Simulation summary

PET-OMat-S+D3(BJ) (machine-learned potential) predicts that monoclinic Sn<sub>2</sub>S<sub>3</sub>Se (space group #12) has a relative energy E<sub>rel</sub> (reference: P-1 ordering) of -1.082 meV/atom.
HSE06 gives Hf4Mn2Fe3Co3 (space group R-3m) (remark: doubtful: it includes the strain energy of another functional's geometry) a relative energy E<sub>rel</sub> (reference: P-1 ordering) of 11.95 meV/atom.